Simulation summary

| compound | system | method | remark | result |
|---|---|---|---|---|
| TiN(100) (clean surface) | reaction [C2H5S]* + Mo(CO)6 → [C2H5S]Mo(CO)5* + CO at a full inhibitor layer of ethanethiol (bound by EtSH → C2H5S* + ½ H2; 5.0 per nm²), less one molecule per cell,, 1.78 nm² supercell | optB88-vdW//r²SCAN+rVV10 | not checked against measurements | apparent barrier (transition state vs. separated reactants) 0.22 eV; ΔE‡ (from the adsorbed state) 0.98 eV |
| clean copper (111) surface | reaction [C6H5N]H* + SiH2(NEt2)2 → [C6H5N]SiH2(NEt2)* + HNEt2 (SiH2(NEt2)2 = bis(diethylamino)silane) at a full inhibitor layer of aniline (bound by aniline → C6H6N* + ½ H2; 5.4 per nm²), less one molecule per cell,, 1.48 nm² supercell | r²SCAN+rVV10 | not checked against measurements; a higher saddle may lie on the way; an unconfirmed saddle | apparent barrier (transition state vs. separated reactants) 1.91 eV; ΔE‡ (from the adsorbed state) 2.50 eV |
| a-HfO$_2$ (6.7 OH/nm²) | reaction O-H* + HfCl4 → O-HfCl3* + HCl at a full inhibitor layer of butyl(dimethylamino)dimethylsilane (bound by SiMe2(nBu)(NMe2) + H* → SiC6H15* + C2H7N; 2.5 per nm²), 1.19 nm² supercell | r²SCAN+rVV10 | not checked against measurements; one patch of a glass that a learned potential made; the top may be a constrained point on the way into the layer | apparent barrier (transition state vs. separated reactants) 0.91 eV; ΔE$_{TS}$ = E$_{TS}$(with inhibitor) − E$_{TS}$(without inhibitor), best site on each surface 2.56 eV |
| clean tungsten (110) surface | reaction [C2H3O2]* + Hf(MeCp)2Me2 → Me* + [C2H3O2]Hf(MeCp)2Me* (Hf(MeCp)2Me2 = dimethylbis(methylcyclopentadienyl)hafnium) at a full inhibitor layer of acetic acid (bound by AcOH → C2H3O2* + ½ H2; 7.4 per nm²), less one molecule per cell,, 1.48 nm² supercell | rev-vdW-DF2//r²SCAN+rVV10 | not checked against measurements; from a constrained structure, not a true saddle | apparent barrier (transition state vs. separated reactants) 4.21 eV |